DFT results

r2SCAN+rVV10 gives Li2CdSnSe4 (I-42m, No. 121) (remark: with most of the surface rearranged) a share of the equilibrium shape on {001} of 21.4 %.